[HSE06] sulvanite Cu3NbTe4: calculated lowest direct bandgap = 2.027 eV
[PBEsol] HfSi2N4 (space group Imma, no. 74): calculated lowest direct bandgap = 0.540 eV
[HSE06@PBE] PbZnS2 (space group P3m1, no. 156): calculated lowest direct bandgap = 2.320 eV
[PBE+SOC] WMoSe3S, 2D sheet: calculated lowest direct bandgap = 1.365 eV
[LDA] GeSi3 (space group Imm2), +0.5% biaxial strain in the (010) plane: calculated lowest direct bandgap = 0.556 eV
[HSE06] rock-salt NaCl (space group Fm-3m, no. 225): calculated lowest direct bandgap = 6.459 eV; vs experiment: band gap 8.5 eV (NaCl type)
[HSE06@PBE] beta-Si3N4, input structure in space group P63/m: calculated lowest direct bandgap = 5.952 eV; vs experiment: Si3N4 (c (cubic), Fd-3m): band gap 4.8 eV
[PBE] TiSnO4 (space group Pmma, no. 51): calculated lowest direct bandgap = 2.673 eV